Calculated properties

Compound; System; Method; Remark; Vacancy formation energy (relative to O2 at 0 K, uncorrected) [eV]
a shorted capacitor of polar (Pca21) Hf0.5Zr0.5O2 (001) between Ti-ended TiN(111) electrodes; 8 cation planes thick, ordered alloy, rock-salt TiN strained to fit the film, abrupt single-domain model, polarization counted from cubic fluorite, polarized from bottom to top, with one O vacancy between cation planes 5 and 6 from the bottom, on a site that is fourfold in the bulk, one per 79 Å², neutral cell; PBEsol on r2SCAN+rVV10 geometries; "not checked against measurements; the film became distorted at an interface"; 6.01
orthorhombic (Pca2_1) Hf0.5Zr0.5O2(001) ferroelectric capacitor with Rh(110) electrodes at zero bias; 8 cation planes thick, ordered alloy, fcc Rh strained to fit the film, abrupt single-domain model, polarization counted from cubic fluorite, polarized from bottom to top, with one O vacancy in the outermost layer at the bottom interface, one per 79 Å², neutral cell; PBEsol with a finer k-mesh on r2SCAN+rVV10 geometries; not checked against measurements; 3.29